Formula & Space group & System & Theory & Remark & Result \\
\hline
211 MAX phase Nb$_{2}$AlC & - & - & r²SCAN-L & - & mean density of states in a window of roughly ±0.2 eV centred on E$_{F}$ 0.391 states/eV per atom \\
Ba$_{2}$TaPbO$_{6}$ & P4/mmm, #123 & - & optB86b-vdW & - & mean density of states in a window of roughly ±0.2 eV centred on E$_{F}$ 0.079 states/eV per atom \\
Nb$_{4}$CrOsB$_{4}$ & P4/m, #83 & - & rev-vdW-DF2 & - & mean density of states in a window of roughly ±0.2 eV centred on E$_{F}$ 0.494 states/eV per atom \\
KGeO & I4/mmm, #139 & in the RbGeO lattice & HSE & - & mean density of states in a window of roughly ±0.2 eV centred on E$_{F}$ 0.175 states/eV per atom \\
A15 Ti$_{3}$Ir & - & [110] axis strained uniaxially by +0.75% & r²SCAN-L & doubtful: the cells may differ in a second way, such as a distortion that only some of them made, so their differences needn't come from the stated change & mean density of states in a window of roughly ±0.2 eV centred on E$_{F}$ 1.277 states/eV per atom \\
Cr$_{7}$Al & I4/mmm, #139 & - & r²SCAN & doubtful: the cells may be in different spin or electronic states, so their differences needn't come from the stated change & mean density of states in a window of roughly ±0.2 eV centred on E$_{F}$ 0.760 states/eV per atom; Hill-averaged shear modulus G$_{H}$ 118.8 GPa; Young's modulus E in the Hill approximation 307.3 GPa; c$_{11}$ 411.5 GPa; c$_{12}$ 168.6 GPa; c$_{13}$ 171.2 GPa \\
FePd8 & I4/mmm & - & OFR2 & - & mean density of states in a window of roughly ±0.2 eV centred on E$_{F}$ 0.960 states/eV per atom; degree of spin polarisation around E$_{F}$ -26.20 %; max. atomic spin moment m$_{s}$ 3.368 μB \\
CrB-type niobium monoboride & Cmcm, #63 & +2.25% (001) biaxial strain & GGA-PBEsol & - & mean density of states in a window of roughly ±0.2 eV centred on E$_{F}$ 0.264 states/eV per atom; mean magnitude of the group velocity on the Fermi surface 5.633 10⁵ m/s; energy difference ΔE with respect to the unstrained lattice 19.41 meV/atom; ⟨σ$_{∥}$⟩ (tension positive) 11.99 GPa \\
CdYCu$_{4}$ & F$\bar{4}$3m, #216 & - & r²SCAN & - & mean density of states in a window of roughly ±0.2 eV centred on E$_{F}$ 0.416 states/eV per atom; Hill-averaged shear modulus G$_{H}$ 51.92 GPa; Young's modulus E in the Hill approximation 135.0 GPa; c$_{11}$ 169.8 GPa; c$_{12}$ 84.28 GPa; c$_{44}$ 59.08 GPa \\
Ti$_{5}$In & Cmmm, #65 & - & r²SCAN+SOC & - & mean density of states in a window of roughly ±0.2 eV centred on E$_{F}$ 1.229 states/eV per atom \\
CdO & P42/mmc & - & r²SCAN & - & mean density of states in a window of roughly ±0.2 eV centred on E$_{F}$ 0.088 states/eV per atom \\
Y$_{2}$ZrCu$_{6}$ & P6/mmm, #191 & - & AM05 & - & mean density of states in a window of roughly ±0.2 eV centred on E$_{F}$ 0.697 states/eV per atom \\
GdSc$_{2}$ZnN & P4/mmm, #123 & under 2.5 GPa pressure & LDA+U & - & mean density of states in a window of roughly ±0.2 eV centred on E$_{F}$ 0.768 states/eV per atom; degree of spin polarisation around E$_{F}$ -19.23 %; max. atomic spin moment m$_{s}$ 6.960 μB \\
Ni2CuSn & Fm-3m & +4.5% shear strain between [110] and [001] & r²SCAN & - & mean density of states in a window of roughly ±0.2 eV centred on E$_{F}$ 0.519 states/eV per atom; mean magnitude of the group velocity on the Fermi surface 6.419 10⁵ m/s; energy difference ΔE with respect to the unstrained lattice 7.985 meV/atom; shear stress component 4.434 GPa \\
ScPS$_{2}$ & C2/c, #15 & - & GGA-PBEsol & - & mean density of states in a window of roughly ±0.2 eV centred on E$_{F}$ 0.370 states/eV per atom \\
SrNiCu4 & P-6m2 & - & GAM & - & mean density of states in a window of roughly ±0.2 eV centred on E$_{F}$ 0.362 states/eV per atom \\
BaMn$_{2}$Si$_{2}$ & I4/mmm, #139 & - & HSE12 & doubtful: it relaxed to a cell whose proportions differ from the given one's by over 8% & mean density of states in a window of roughly ±0.2 eV centred on E$_{F}$ 0.086 states/eV per atom; max. atomic spin moment m$_{s}$ 4.468 μB \\
Bi$_{2}$RuFeO$_{6}$ & P4/mmm, #123 & - & r²SCAN & - & mean density of states in a window of roughly ±0.2 eV centred on E$_{F}$ 0.232 states/eV per atom; degree of spin polarisation around E$_{F}$ -70.37 %; max. atomic spin moment m$_{s}$ 4.002 μB \\
ScHfCoNi & F$\bar{4}$3m, #216 & strained +2.25% in shear between [001] and [110] & r²SCAN & - & mean density of states in a window of roughly ±0.2 eV centred on E$_{F}$ 0.796 states/eV per atom; mean magnitude of the group velocity on the Fermi surface 4.197 10⁵ m/s; energy difference ΔE with respect to the unstrained lattice 1.285 meV/atom; shear stress component 1.238 GPa \\
La$_{5}$PSb$_{4}$ & I4/mmm, #139 & +3.6% (001) biaxial strain & HSE & - & mean density of states in a window of roughly ±0.2 eV centred on E$_{F}$ 0.051 states/eV per atom \\
BaIrGa$_{6}$ & P4/mmm, #123 & - & SG4 & - & mean density of states in a window of roughly ±0.2 eV centred on E$_{F}$ 0.365 states/eV per atom \\
TiTa3B4 & Pmm2 & -1.2% uniaxial strain along [001] & r²SCAN & - & mean density of states in a window of roughly ±0.2 eV centred on E$_{F}$ 0.235 states/eV per atom; energy difference ΔE with respect to the unstrained lattice 2.601 meV/atom; uniaxial normal stress (compression negative) -6.368 GPa \\
FePt$_{2}$Zn & P4/mmm, #123 & -1.2% (001) biaxial strain & LDA & - & mean density of states in a window of roughly ±0.2 eV centred on E$_{F}$ 0.507 states/eV per atom; mean magnitude of the group velocity on the Fermi surface 5.480 10⁵ m/s; degree of spin polarisation around E$_{F}$ -31.13 %; max. atomic spin moment m$_{s}$ 2.739 μB; orbital moment of the most magnetic element 0.093 μB; energy difference ΔE with respect to the unstrained lattice 3.395 meV/atom \\
rhombohedral elemental bismuth & R$\bar{3}$m, #166 & +1% (10$\bar{1}$0) biaxial strain & r²SCAN & - & mean density of states in a window of roughly ±0.2 eV centred on E$_{F}$ 0.076 states/eV per atom; energy difference ΔE with respect to the unstrained lattice 0.939 meV/atom; ⟨σ$_{∥}$⟩ (tension positive) 0.426 GPa \\